Calculated properties

polar orthorhombic (Pca21) ZrO₂ ((011) film at -1% biaxial strain, uniform polarization reversal with the polar and spacer layers swapping roles) was studied in r²SCAN+rVV10, where its average relative displacement of anions and cations on polarization reversal equals 0.590 Å and its path-averaged effective charge of an anion equals -1.98 e.
Interstitial Li in 2H-molybdenum(IV) selenide (with the pure elements as reservoirs) was studied in rev-vdW-DF2 with HSE06 band edges (remark: a lower state may be missing; not checked against measurements), where its ΔH_f (E_F = E_VBM + E_g/2) equals -0.77 eV and its stable charge state q at midgap E_F equals 1 e.
gaseous YEt2(NH2) (name: amidodiethylyttrium) was studied in CCSD(T)//ωB97X-D3(BJ) (remark: not checked against measurements), where its vertical IE equals 7.82 eV, its adiabatic ionization potential with rearrangement of the cation equals 7.07 eV, its adiabatic EA with rearrangement of the anion equals 0.49 eV and its E(neutral) − E(anion) at the rearranged anion geometry equals 0.85 eV.
Within r²SCAN, an O atom (bonded to 2 In and 2 Zn; 3.14 Å from the defect) at interstitial H (charge -1; as H on metal; nearest metals In at 1.9 Å, In at 2.0 Å, Zn at 2.8 Å, In at 2.9 Å and Zn at 3.1 Å) in amorphous In-Zn oxide (In:Zn = 1:2) (remark: not checked against measurements; a learned potential made the glass; usually not the lowest form at this charge; without the cell's charged background, about 0.2 eV higher per unit of positive charge; with the core hole its sign may differ) is found to have an initial-state ΔBE(O 1s) vs. the O mean in the defect-free film of -0.08 eV and an initial-state O 1s core-level binding energy shift relative to the same atom in the defect-free structure of -0.13 eV.
The reaction W-O + HBr → W-Br + H-O of one molecule with one W-O bond in a-WO₃ (at one 1.69 Å bond picked as typical, with the attacked W bonded to 5 O, and the leaving O to 1 W, at the transition state) was studied in r²SCAN+rVV10 (remark: a learned potential made the glass; its cells are open ones, with large voids; the attacked bond doesn't fully break), where its imaginary wavenumber ν̃‡ with the spectator glass atoms fixed equals 146 cm-1, its r(W_attacked–O_leaving) equals 1.82 Å, its distance between the attacked W and the Br of the molecule equals 3.31 Å, its distance between the attacking molecule's bromine and the transferring hydrogen equals 1.90 Å and its distance between the leaving O and the transferred H equals 1.06 Å.
InAlP₂ in the P-4m2 structure with 6.25% substitution of Al by Cd (6.8×10²⁰ cm⁻³) (ordered alloy, periodic array of neutral dopants, at the undoped r2SCAN lattice, no spin-orbit coupling) was studied in r²SCAN (remark: not checked against measurements), where its Fermi-surface band velocity as a fraction of the undoped band's, corrected for folding by the dopant superlattice equals 0.93, its retained spectral weight (unfolded band, Fermi surface) equals 73 %, its cadmium admixture in the band at the Fermi energy equals 4.3 % and its contribution of the replaced host atom to the band at the Fermi surface before doping equals 0.3 %.
Within r²SCAN+rVV10, the etch step (*As)2(*AsF)GaF → the surface without it + GaF(g) (GaF leaving; once the site has reacted with 1 F2) on unpassivated GaAs(110) surface (1.35 nm² cell) (remark: a structure isn't fully relaxed; it's only for a move to another site; the saddle may be that of another motion) is found to have a Δμ_z per cell (TS − initial surface, z pointing out of the surface) of 0.09 e Å.
Within DFT-LDA, a (110)-oriented SrTiO₃/CaTiO₃ perovskite superlattice (1 and 3 cation planes in turn, stress-free, space group Pcc2, pseudocubic axes a ≤ b) (remark: not checked against measurements; omits the quantum motion that keeps real SrTiO3 non-polar) is found to have a mean Ti polar displacement along the a axis of 0.000 Å, a mean Ti polar displacement along the b axis of 0.000 Å and a mean Ti polar displacement along the c axis of 0.119 Å.
An O atom (bonded to 2 In, 1 Ga and 1 Zn; to 1 In, 1 Ga and 1 Zn without the defect; 3.37 Å from the defect) at an O vacancy with one H 2.2 Å away (charge -1; as H on metal; the missing O was bonded to 2 In and 1 Ga; the metals nearest to the vacant site are In at 1.4 Å, In at 1.9 Å, Ga at 2.9 Å, Zn at 3.0 Å and Ga at 3.1 Å) in amorphous InGaZnO4 of low density (5.53 g/cm³) was studied in r²SCAN (remark: not checked against measurements; a learned potential made the glass; it may ionize in a larger cell; metals trap two of the electrons, and in HSE06 such forms are almost never as stable as charge +1; without the cell's charged background, about 0.2 eV higher per unit of positive charge; with the core hole its sign may differ), where its initial-state ΔBE(O 1s) vs. the O mean in the defect-free film equals -0.21 eV and its initial-state O 1s core-level binding energy shift relative to the same atom in the defect-free structure equals -0.28 eV.
Within HSE06 on r²SCAN+rVV10 geometries, a vacuum-separated HfO₂ (101) slab containing 8 cation planes and constructed from the non-centrosymmetric orthorhombic structure (space group Pca2_1) (polar axis c, with 3 × (O replaced by NH) on each face per 36 Å² cell) (remark: not checked against measurements; the bare film is only metastable; it may have no barrier to the lower form; sensitive to the arrangement of H; only metastable) is found to have a change in ionization potential relative to the bare film (from the bulk VBM, averaged over both surfaces) of -0.92 eV.
The band of the torsion of OH bonded to Si (mixed with the torsion of OH bonded to Ge; one mode per cell) at the reacting site before the step Ge-O-H* + Hf(NMe2)4 → Ge-O-Hf(NMe2)3* + HNMe2 (earlier: GeCl4 binds at O-H and loses Cl as HCl, then H2O replaces the grafted group's Cl with OH, releasing HCl (three times)) on α-cristobalite SiO₂(101) surface with 4.9 single silanol groups per nm² (1.6 nm² cell) was studied in GGA-PBEsol (remark: such values missed their lab check in r2SCAN+rVV10; less sure, as it couples to atoms that were held), where its harmonic frequency equals 613 cm-1.
Within HSE06 on r²SCAN geometries, an O atom (bonded to 1 In and 2 Ga; 3.21 Å from the defect) at interstitial H (charge -1; as a hydroxyl; nearest metals Ga at 2.6 Å, In at 2.7 Å, In at 2.7 Å, Zn at 2.8 Å and Zn at 2.8 Å) in In-Ga-Zn oxide (amorphous, 3:1:2 metal atomic ratio) (remark: such values missed their lab check; a learned potential made the glass; metals trap two of the electrons, and in HSE06 such forms are almost never as stable as charge +1; includes a lasting rearrangement of the glass) is found to have a nuclear quadrupole coupling constant C_Q of ¹⁷O of 5.74 MHz.
Within r²SCAN, a Zn atom (bonded to 4 O; 2.22 Å from the defect) at interstitial H (charge -1; as a hydroxyl; nearest metals Zn at 2.2 Å, Zn at 2.4 Å, Ga at 2.5 Å, Ga at 3.0 Å and Ga at 3.0 Å) in a-GaZnO (Ga:Zn = 1:1) (remark: not checked against measurements; a learned potential made the glass; metals trap two of the electrons; includes a lasting rearrangement of the glass; without the cell's charged background, about 0.2 eV higher per unit of positive charge; with the core hole its sign may differ) is found to have an initial-state ΔBE(Zn 1s) vs. the Zn mean in the defect-free film of 0.44 eV and an initial-state Zn 1s core-level binding energy shift relative to the same atom in the defect-free structure of 0.42 eV.
Within r²SCAN, an In atom (bonded to 6 O; 3.50 Å from the defect) at an O vacancy holding two H (charge +2; as one H on metal and a hydroxyl; the missing O was bonded to 2 Ga and 1 Zn; nearest metals Ga at 1.8 Å, Zn at 1.9 Å, Ga at 2.8 Å, Ga at 3.2 Å and In at 3.5 Å) in amorphous In-Ga-Zn oxide (In:Ga:Zn = 10:1:1) (remark: not checked against measurements; a learned potential made the glass; without the cell's charged background, about 0.2 eV higher per unit of positive charge; with the core hole its sign may differ) is found to have an initial-state ΔBE(In 1s) vs. the In mean in the defect-free film of -0.12 eV and an initial-state In 1s core-level binding energy shift relative to the same atom in the defect-free structure of 0.00 eV.
Within r²SCAN molecular dynamics, the recoil ejection of F from the surface of initially bare MgO(100), then modified (O replaced by 2 F: 0.7 per nm²) (kick along the outward normal to the F atom, which has 5 F-Mg bonds to the surface and lies 1.86 Å below the highest atom, 1.41 nm² cell at 0 K, one trajectory after a recoil of 15.3 eV) is found to have a net potential-energy increase ΔE_p after 4.37 fs of 1.11 eV, a net potential-energy increase ΔE_p after 9.06 fs of 3.50 eV, a net potential-energy increase ΔE_p after 13.37 fs of 4.03 eV, a net potential-energy increase ΔE_p after 19.73 fs of 3.81 eV, a net potential-energy increase ΔE_p after 25.43 fs of 4.71 eV and a net potential-energy increase ΔE_p after 32.48 fs of 6.12 eV.
A vanadium substitutional on Ga in gallium aluminum phosphide (Ga₃AlP₄) [P4̄3m] (an ordered alloy, with the pure elements as reservoirs) was studied in rev-vdW-DF2 with HSE06 band edges (remark: not checked against measurements), where its ΔH_f (E_F = E_VBM + E_g/2) equals 1.22 eV and its stable charge state q at midgap E_F equals 0.00 e.
Within DD-r²SCAN, an Al substitutional on Si adjacent to an Al substitutional on Si in 4H-carborundum [P6₃mc] (on the hexagonal site of Si and the hexagonal site of Si, net spin 1 μB at charge -1 and 0 μB at charge -2) (remark: the pair isn't bound at some charges; such values missed their lab check) is found to have an E_em for electron capture at q = -1 (vertical, if radiative) of 2.16 eV, a vertical photoionisation energy for electron release from charge state -2 of 2.83 eV, a vertical luminescence energy for valence-band hole capture, initial defect charge -2 of 0.67 eV and an optical ionization energy (vertical) for hole detrapping from charge -1 of 1.34 eV.
Within GGA-PBEsol, Be-Sn co-doped wurtzite AlN with 12.5% Be and 12.5% Sn on the cation sites (stress-free, one quasi-random Al36Be6Sn6N48 cell, lowest unconstrained path found for polarization reversal in 48 formula units) (remark: not checked against measurements) is found to have an energy barrier for polarization reversal of 72.4 meV per formula unit.
A surface Cu atom (bonded to O, and to N of the adsorbate; 0.6 Å below the adsorbate-free surface's top heavy atom) beside intact adsorbed aniline on clean Cu₂O(111) slab (coverage 0.81 per nm²) was studied in r²SCAN ΔSCF on r²SCAN+rVV10 geometries (remark: its lab check passed, but had no case like this; another termination may be more stable; the surface is metastable, as it has a lower form; includes a rearrangement of the slab; less sure for a transition metal in a compound), where its Cu 2p3/2 core-level shift with respect to the substrate line equals 0.46 eV, its Cu 2p3/2 CLS in the initial-state approximation, relative to the substrate peak equals 0.01 eV and its relaxation contribution to the Cu 2p3/2 chemical shift with respect to the substrate peak equals 0.45 eV.
Within r²SCAN, a Ge dangling bond (backed by three Ge) with added H near the interface of GeO2 on Ge(001) (1.5 Å into the Ge from interface 2) (remark: one site in one model; a lower structure may be missing; not checked against measurements) is found to have a passivation reaction energy ΔE_r (products minus reactants, H₂ molecules as the atom reservoir, E_F at mid-gap of Ge) of -0.47 eV.
P on Al's site in luzonite Ga3AlAs4 [P-43m] (an ordered alloy, with the pure elements as reservoirs) was studied in rev-vdW-DF2 with HSE06 band edges (remark: not checked against measurements), where its ΔH_f (E_F = E_VBM + E_g/2) equals 2.71 eV and its stable charge state q at midgap E_F equals 1 e.
P21/c HfO₂ with 6.25% of the cations replaced by Sr and 12.5% by Ta (stress-free, one quasi-random Hf26Ta4Sr2O64 cell) was studied in HSE, where its average low-frequency dielectric constant at constant strain equals 18.8, its smallest principal value of ε_r^S (static) equals 15.1, its intermediate principal static κ at fixed strain equals 20.0 and its greatest principal value of the static relative permittivity tensor at zero strain change equals 21.3.
an excess Li atom in non-crystalline Cu₅₀Ta₅₀ (relaxed from the largest voids, mean over sites) was studied in r²SCAN (remark: a learned potential made the glass), where its Bader charge of Li at rest equals 0.81 e, its Bader atomic volume of Li in the relaxed resting position equals 2.7 Å³, its magnetic moment on Li at its relaxed site equals 0 μ_B and its nearest-neighbour distance from Li at its equilibrium position equals 2.23 Å.
Interstitial N in cubic indium sesquioxide (net spin 2 μB at charge +1 and 1 μB at charge 0) was studied in DD-r²SCAN (remark: the host also self-traps holes; such values missed their lab check), where its 0 K emission peak width (FWHM) for capture of a VBM hole by the 0 charge state equals 0.51 eV.